formula & space group & method & enthalpy of formation [eV per atom] & observed \\
\hline
fluorite neptunium dioxide & - & DFT-r2SCAN & -3.69 & formation enthalpy = -1074 kJ/mol (fluorite, 298 K, combustion calorimetry) \\
LaSr2I7 & P2_1/m, #11 & r²SCAN+rVV10 & -1.81 & - \\
ordered NiSn0.5Ge0.5 & Pmmn, #59 & DFT-r2SCAN & -0.22 & - \\
Ir2Lu & P6_3/mmc, #194 & DFT-PBE & -0.81 & - \\
RbTlNi4S4 & P4/mmm & r²SCAN+rVV10 & -0.57 & - \\
CsC8P & P21/m & r²SCAN+rVV10 & -0.02 & - \\
Hf2Co3NiSi4 & P-4m2 & DFT-r2SCAN & -0.71 & - \\
Zn3SmAs3 & P6_3/mmc, #194 & DFT-r2SCAN & -0.69 & - \\
ordered Hf0.5Zr0.5Re2 & P-3m1, #164 & DFT-PBE & -0.38 & - \\
A15 NiV3 & - & DFT-r2SCAN & -0.17 & - \\
Cs2GeI4Br2 & Imm2 & r²SCAN+rVV10 & -1.05 & - \\
CuAsO4 & P42/m & DFT-r2SCAN & -0.91 & - \\
CsCrV2O7 & P2/c & r²SCAN+U & -2.39 & - \\
In2MgBr4 & Fd-3m, #227 & DFT-PBE & -0.99 & - \\
NiB2O4 (nickel metaborate) & C2/c, #15 & DFT-r2SCAN & -2.17 & - \\
Ni2ZrS & P6_3/mmc, #194 & DFT-PBE & -0.52 & - \\
TaW2 & Fd-3m & DFT-PBE & 0.06 & - \\
PbB2O3F2 & P3 & r²SCAN+rVV10 & -2.58 & - \\
NaTl & Fd-3m & DFT-PBE & -0.12 & formation enthalpy = -33.08 kJ/mol (298 K) \\
MgLaGeH & P-6m2, #187 & DFT-PBE & -0.64 & - \\
Sn3Zr5P & P6_3/mcm, #193 & DFT-r2SCAN & -0.93 & - \\
PdMgBr6 & Pnn2, #34 & r²SCAN+rVV10 & -0.80 & - \\
EuPt2H6 & P4/mmm & DFT-r2SCAN & -0.38 & - \\
FeLi3SiO5 & C2, #5 & r²SCAN+U & -2.38 & - \\